Simulation summary

crystal  case  method  remark  result
Pca2_1 HfO2 (100) slab in vacuum (6 cation layers)  polar axis c, 1×2 cell, bare, doped with 1 Si for Hf per 51 Å² cell, dopants in the middle layers  r2SCAN+rVV10  not checked against measurements; includes the doped film's leaving its phase  Si solution energy E_sol (α-cristobalite as source, monoclinic HfO2 as by-product) 0.422 eV per Si; magnitude of the change in the vacuum-level step ΔE_vac due to doping 0.08 eV
Pca2_1 Hf0.5Zr0.5O2 (100) slab in vacuum (6 cation layers)  polar axis c, Hf and Zr in alternate planes, 1×2 cell, bare, doped with 1 Si for Hf per 51 Å² cell, dopants in the outermost cation layer at the face with the lower vacuum level before doping  LDA on r2SCAN+rVV10 geometries  not checked against measurements; the doped film is only metastable  Si solution energy E_sol (α-cristobalite as source, monoclinic HfO2 as by-product) -0.078 eV per Si; doping-induced change in the vacuum-level step (face with the higher undoped vacuum level minus face with the lower) 0.05 eV
Pca2_1 ZrO2 (100) slab in vacuum (6 cation layers)  polar axis c, 1×2 cell, bare, doped with 1 Si for Zr per 51 Å² cell, dopants in the middle layers  one-shot HSE06 on r2SCAN+rVV10 orbitals and geometries  not checked against measurements; includes the doped film's leaving its phase  Si solution energy E_sol (α-cristobalite as source, monoclinic ZrO2 as by-product) 0.582 eV per Si